Crystal & Space group & System & Method & Remark & Result \\
\hline
TaN & P-6m2 & dissolved Al, rich limits set by the pure elements or spontaneous vacancies, ignoring other compounds & PBEsol on r2SCAN geometries & the same calculation in r2SCAN missed its lab check; this route is in doubt & equilibrium activation energy of diffusion by Ta vacancies, from its most stable site (Ta-rich) 6.60 eV; equilibrium activation energy of diffusion by Ta vacancies, from its most stable site (N-rich) 3.93 eV \\
gas-phase ion-pair formation e⁻ + Se(SiMe3)2 → Se(SiMe3)⁻ + SiMe3⁺ + e⁻ & - & - & r2SCAN-D4//ωB97X-D3(BJ) & not checked against measurements & thermochemical threshold energy at 0 K 7.28 eV \\
Si22C22O33H66 supercell representing low-k OSG (SiCOH) with one terminal methyl per Si & - & one N2 molecule, closest guest–host pair N···H at 2.46 Å, in one cell's bottleneck centred 1.55 Å from the nearest atom of the glass without the guest & PBE0-D3(BJ) on r2SCAN+rVV10 geometries & not checked against measurements; the glass is a bond-switching model; what the saddle joins is unconfirmed; the top is approximate, as no saddle converged & barrier to permeation (highest point of the easiest path through the glass, relative to the free gas) 0.26 eV; barrier to diffusion (highest point of the easiest path through the glass, relative to the lowest site) 0.46 eV \\
cubic ZrC & Fm-3m, #225 & (110) surface, step-cut slab, t = 16.7 Å, 2D cell 4.71 × 6.66 Å, Zr atom nearest the vacuum & r2SCAN meta-GGA & - & Bader charge 1.86 e; shortest Zr-C distance 2.152 Å \\
vacancy-compensated B-doped HfO2 in the antipolar Pbca structure, 6.25% B on cation sites, 1.56% V_O on O sites & - & unstressed, disorder represented by a single Hf30B2O63 quasirandom cell & HSE06 on r2SCAN+rVV10 geometries & not checked against measurements & computed band gap (counting any defect levels) 5.48 eV \\
second intermediate in the aqueous cleavage of the Ge-O bond of Ge(OH)3-OSiH3 (a cluster model of SiGe's oxide) by H2SO4 & - & 3 further explicit waters, etchant at 1 mol/L, its parts already together, associative path; at this point: adduct & ωB97M-V/SMD//B3LYP-D4 & - & Ge-O Wiberg bond order (bond to the leaving group) 0.41; intrinsic atomic orbital charge on the central Ge 1.75 e; intrinsic atomic orbital charge on the leaving O -0.83 e \\
otherwise adsorbate-free Ge(001)-(2×1) & - & reaction C2H5* → H* + C2H4(g) (β-hydride elimination; the group's β H atom goes to a surface Ge atom that is two bonds from its site) at the two atoms of one dimer (Ge-C2H5 and Ge-H), A = 2.56 nm² per surface cell & r2SCAN+rVV10 & - & length of the new H-Ge bond in the product 1.55 Å \\
dissociative ionization of gas-phase GaI2 by electron impact to give GaI⁺ + I + 2e⁻ & - & - & ωB97M-V//ωB97X-D3(BJ) & not checked against measurements & thermochemical threshold energy at 0 K 10.01 eV \\
gas-phase dissociative electron attachment e⁻ + ZrCl2(OMe)2 → ZrCl(OMe)2⁻ + Cl & - & - & B2GP-PLYP-D3(BJ)//ωB97X-D3(BJ) & not checked against measurements & thermochemical threshold energy at 0 K 4.55 eV \\
single Mn atom on freestanding 1H-WSe2 monolayer with two adjacent Se column vacancies (four Se atoms missing) & - & at the energy maximum along the penetration reaction coordinate & r2SCAN+rVV10 & - & deformation energy of the sheet 2.42 eV \\
gaseous TiCpCl & - & name: chloro(cyclopentadienyl)titanium & B2GP-PLYP-D3(BJ)//ωB97X-D3(BJ) & the singlet is spin-contaminated, so the true gap is probably about twice this & electronic energy of the singlet relative to the triplet 0.35 eV \\
tetragonal (P42/nmc) ZrO2 with Ce on 6.25% of the cation sites & - & clamped to the polar phase's (111) plane at 0% biaxial strain, in its own lowest orientation, one quasi-random Zr30Ce2O64 cell & r2SCAN meta-GGA & not checked against measurements & computed band gap (counting any defect levels) 2.68 eV \\
CH2C(a) → CH2(a) + C(a) on the molybdenum (321) surface & - & - & harmonic transition-state theory on RPBE//rev-vdW-DF2 & - & log10 of the forward rate constant in s⁻¹ (200 °C) 3.2; log10 of the forward rate constant in s⁻¹ (300 °C) 5.0; log10 of the forward rate constant in s⁻¹ (400 °C) 6.3; log10 of the backward rate constant in s⁻¹ (300 °C, per site at unit coverages) 5.1 \\
substitutional O at the Cu site 3.5 Å below the Al-terminated θ-CuAl2(001) surface & - & O moves off-site on relaxation & RPBE on rescaled rev-vdW-DF2 geometries & the same calculation in rev-vdW-DF2 missed its lab check on pure metals; metastable, as the impurity lies lower away from the site & substitution energy (O taken from gaseous H2O minus H2, Cu returned to solid Cu) 0.67 eV \\
polycrystalline fcc Ir conductor line with an insulating liner 1 nm thick & - & trench twice as deep as wide, 295 K, diffuse walls, no grain boundaries & PBEsol + a Boltzmann-Landauer line model & not checked against measurements; some of the line model's inputs missed their lab checks & resistance per length (12 nm wide trench) 293 Ω/μm \\
electron-attachment-induced cleavage of vapor-phase SF3Br into neutral SF3 and the atomic bromine anion & - & - & CCSD(T)//ωB97X-D3(BJ) & not checked against measurements & thermochemical threshold energy at 0 K -1.47 eV \\
wurtzite GaN & P6_3mc, #186 & interstitial manganese atom (Mn_i), under the most favourable growth conditions for the dopant, Δμ_Mn = -0.39 eV relative to the elemental phase & r2SCAN with HSE06 band edges & a lower state may be missing; the defect may not keep this charge in a larger cell; an unsure finite-size correction; not checked against measurements & formation energy with Fermi level at valence band top (charge +4) 1.29 eV \\
InGaZnO4 (R3m) with S on 6.25% of the O sites (3.1×10²¹ cm⁻³) & - & crystal with Ga and Zn in separate layers, periodic array of neutral dopants, site beside 1 Ga and 3 Zn, at the undoped r2SCAN lattice, site symmetry 3m, no spin-orbit coupling & TASK on r2SCAN geometries & not checked against measurements; another form is close in energy, and other methods may prefer it & mean energy of the S p level in the valence band (above the valence band edge) -0.29 eV; bottom of the S p level in the valence band (above the valence band edge) -0.82 eV; top of the S p level in the valence band (above the valence band edge) 0.01 eV; filling of the S p level in the valence band 100 %; share on S of the S p level in the valence band 27 % \\
surface reaction PtCl(CO)* → Pt(CO)* + Cl* on the Si-terminated PtSi(011) surface (axes b < a < c) & - & - & rev-vdW-DF2 & this method puts whole depositions too far uphill & reaction energy (each species adsorbed separately) -0.73 eV \\
the aqueous cleavage of the Ge-O bond of GeH2(SiH3)-OH (a cluster model of SiGe) by F⁻ & - & 3 further explicit waters, etchant at 1 mol/L, associative path & r2SCAN-D4/SMD//B3LYP-D4 & this method missed its lab check & Gibbs energy of the reactant complex relative to the separated reactants (25 °C) 21.3 kJ/mol; Gibbs energy of the first intermediate relative to the separated reactants (adduct, 25 °C) 40.4 kJ/mol; Gibbs energy of the second transition state relative to the separated reactants (H transfer, 25 °C) 60.3 kJ/mol; Gibbs energy of the second intermediate relative to the separated reactants (adduct, 25 °C) 60.7 kJ/mol; Gibbs energy of the product complex relative to the separated reactants (25 °C) 40.9 kJ/mol \\
bare α-Al2O3(0001) & - & ordered monolayer of the phosphonic acid C11H25O3P (R-PO(OH)2 → RPO3H* + H*, R = undecyl, H* on a surface anion), 2.56 molecules per nm², 1 per cell & rev-vdW-DF2 & not checked against measurements; protons moved, so the layer isn't quite the equation's product; includes a rearrangement of the surface & reaction energy per molecule (from the uncoated surface and the gas, negative if favourable) -5.02 eV; reaction energy per area (from the uncoated surface and the gas, negative if favourable) -12.8 eV/nm² \\
4H-SiC & P63mc & Ta migration by the interstitial mechanism, path: the lowest for long-range travel within one plane, charge 0 & HSE06 hybrid DFT & not checked against measurements & migration barrier 1.99 eV \\
gas-phase dissociative ionization e⁻ + Si(SiMe3)Cl2 → SiCl2⁺ + SiMe3 + 2 e⁻ & - & - & CCSD(T)//ωB97X-D3(BJ) & not checked against measurements & thermochemical threshold energy at 0 K 11.39 eV \\
β-Si3N4(0001) surface with OH and NH densities of 6.0 and 6.0 nm⁻², respectively & - & reaction O-H* + Ru(EtCp)2 → O-Ru(EtCp)* + EtCpH (Ru(EtCp)2 = bis(ethylcyclopentadienyl)ruthenium), A = 1.50 nm² per cell & r2SCAN+rVV10 & the slab has a lower form & length of the new Ru-O bond in the product 1.94 Å \\
adsorbed SiH2I on Si-terminated C54-TiSi2(111) & - & - & r2SCAN+rVV10//rev-vdW-DF2 & the same calculation in rev-vdW-DF2 missed its lab check & formation energy (against SiH4(g), HI(g) and H2(g)) -1.47 eV \\
the reaction CH2CH* → C2H2* + H* on Al/Co-terminated CoAl(110) & - & - & optB88-vdW//rev-vdW-DF2 & not checked against measurements & reaction energy (each species adsorbed separately) -0.72 eV \\
(111) facet of CaF2 & - & reaction Ca(CH3)2* → Ca vacancy + Ca(CH3)2(g) at a top Ca atom (originally bonded to 7 F), surface area of 1.52 nm² per cell & r2SCAN+rVV10 & not checked against measurements & desorption energy of the etch product 5.73 eV \\
amorphous In-Ga-O with In:Ga = 1:1 & - & In atom (bonded to 6 O; 3.78 Å from the defect) at an O vacancy (charge +2; the missing O was bonded to 2 In and 1 Ga; nearest metals In at 2.1 Å, Ga at 2.5 Å, In at 2.6 Å, In at 3.2 Å and In at 3.3 Å) & r2SCAN meta-GGA & such values missed their lab check, which had only other elements; a learned potential made the glass; includes a lasting rearrangement of the glass & quadrupole coupling C_Q of ¹¹⁵In 182 MHz; field-gradient asymmetry η 0.62 \\
gas-phase reaction Ru(acac)2(CO)2 → Ru(acac)(CO)2 + acac & - & acac: acetylacetonate & ωB97M-V//PBE0-D3(BJ) & not checked against measurements & reaction enthalpy at 298 K 309.3 kJ/mol \\
Si-Si dimer bond cleavage step of silicon etching by aqueous HF2⁻ (modeled at Si(OH)-Si in a cage of nine Si atoms cut from Si(100) and capped with H) & - & with 3 extra explicit water molecules and 1 M etchant, via an associative route & r2SCAN-D4/SMD//B3LYP-D4 & this method missed its lab check; the change with temperature is unreliable & log10 of the Eyring rate per bond in s⁻¹ (80 °C, 1 mol/L of etchant) 4.9 \\
second transition state in the aqueous oxidation of the Si-H bond of Si(GeH3)3-H (a cluster model of SiGe) by HO2⁻ & - & 3 further explicit waters, etchant at 1 mol/L, multistep oxidation; at this point: H-O forms, Si-H breaks and O-O breaks & B3LYP-D4/C-PCM & - & Si-H distance (bond to the leaving group) 1.583 Å; magnitude of the imaginary frequency 682 cm-1 \\
dissociative electron attachment to gas-phase (CuCl)2 yielding CuCl⁻ and CuCl & - & - & B2GP-PLYP-D3(BJ)//ωB97X-D3(BJ) & not checked against measurements & thermochemical threshold energy at 0 K 0.91 eV \\